First-principles data

r²SCAN gives a neutral Fe vacancy (next to 2 Co and 6 Fe) in Fe8Co (I4/mmm) (27-atom cell) a density of states within about 0.4 eV of the Fermi energy of 0.667 states/eV per atom, a spin polarization near EF of -58.69 %, a total spin magnetic moment of the cell of 66.17 μ_B and a highest spin magnetic moment among all atomic sites of 2.919 μ_B.
r2SCAN+rVV10 gives the (10-10) surface of Zr3O (R-3c) (8.1 Å film) (remark: doubtful: it includes the strain energy of another functional's geometry) a surface energy γ of 2.17 J/m².
MS1 predicts that a free-standing 2D crystal of Y₂CI₂ (P3̄m1) (3L) has a CBM effective mass of 0.35 m_0.
r²SCAN predicts that a neutral Sr-site vacancy (V_Sr) in SrPd₂ZnGa (I4̄m2) (25-site supercell) has a density of states within about 0.4 eV of the Fermi energy of 0.400 states/eV per atom.
r²SCAN gives SrPd₂Ga₃ (P6/mmm) an a-axis lattice constant of 5.524 angstrom and a unit-cell edge length c of 4.226 angstrom.
HSEsol predicts that the (110) surface plane of Sc₄ZrAg (P4/mmm) (film thickness 9.0 Å) has a work function Φ of 2.98 eV.
TASK gives YPdAs (P4/nmm) a density of states within about 0.4 eV of the Fermi energy of 0.066 states/eV per atom.
PET-MAD-S 1.6 (machine-learned potential) gives substitutional Ga on the B site (Ga_B) in w-boron nitride (P6₃mc) (1 out of 36) an energy of substitution of 4.21 eV.
TM gives the (100) surface of KLiS (P4/nmm) (4.3 Å film) (remark: doubtful: it includes the strain energy of another functional's geometry) a surface energy γ of 0.44 J/m².
SCAN predicts that Sr2SiGeH12 (R-3m) has an orientationally averaged effective hole mass (harmonic average) of 0.763 m_0.
GGA-PBEsol predicts that a neutral N-site vacancy (V_N) (next to 1 Nb and 3 Ta) in Ta₃NbC₂N₂ (P3m1) (32-site supercell) has a density of states within about 0.4 eV of the Fermi energy of 0.504 states/eV per atom.
HSE03 predicts that a neutral Ga vacancy (site 1 of 3) in Ba2PdZn3Ga4 (P-4m2) (30-atom cell) has a density of states within about 0.4 eV of the Fermi energy of 0.424 states/eV per atom.
rVV10 predicts that substitutional S on the Te site (S_Te) (site 5 of 5) in HfTi₄Te₁₀ (P3̄m1) (1 out of 30) has a density of states within about 0.4 eV of the Fermi energy of 0.548 states/eV per atom.
r2SCAN+SOC predicts that the (100) surface of CuAsSe (Pnma) (11.6 Å film) has a valence band maximum below the vacuum level of 4.42 eV.
HSE06 predicts that the (112̄0) surface plane of MgSc₂O (R3m) (film thickness 9.6 Å) has a work function Φ of 3.24 eV.
optB86b-vdW predicts that substitutional Ag on the Pt site (Ag_Pt) in Pt₂PdSi₄ (R3̄m) (1 out of 8) (remark: doubtful: it includes the strain energy of another functional's geometry) has an energy of substitution of 2.55 eV.